First-principles data

1. tetragonal BCu2NiSc (P4/mmm, no. 123): PBEsol volume 12 Å3/atom
2. monoclinic PbSSeSn (P2/m, no. 10), +1.6% biaxial strain in the (010) plane: HSE06 volume 28 Å3/atom